Computed values

[r2SCAN] Y4CuZn2Al (space group R-3m): basal-plane resistivity due to electron-phonon scattering at room temperature = 55.10 micro-ohm cm, c-axis resistivity due to electron-phonon scattering at room temperature = 55.68 micro-ohm cm, λ = 0.561, electron MFP at room temperature = 3.021 nm
[PBEsol] LaTaSi (space group P4/nmm), constrained to the LaZrSi lattice: basal-plane resistivity due to electron-phonon scattering at room temperature = 58.67 micro-ohm cm, c-axis resistivity due to electron-phonon scattering at room temperature = 105.6 micro-ohm cm, λ = 0.418, electron MFP at room temperature = 3.657 nm